Simulation summary

r²SCAN run on NaSiBO₄ (P6₃) (remark: signs depend on the cell's orientation) finished: piezoelectric stress constant (e14) = 0.08 C/m2, piezoelectric stress constant (e15) = 0.08 C/m2, piezoelectric stress constant (e31) = 0.05 C/m2, piezoelectric stress constant (e33) = -0.50 C/m2
r2SCAN+U run on spinel cobaltosic oxide, for T = 300 K finished: phonon frequency at 50% of cumulative κ_lat (grain size 100 nm) = 144 cm⁻¹, phonon frequency at 90% of cumulative κ_lat (grain size 100 nm) = 320 cm⁻¹
r²SCAN run on SrGe₆N₈ (Imm2) finished: first-neighbor distance r(Ge–N) = 1.79 Å, first-neighbor distance r(Sr–N) = 2.66 Å
r2SCAN and r2SCAN+rVV10 run on BiSnBS₄ (P2₁) finished: highest LO frequency of the IR-active modes = 900 cm⁻¹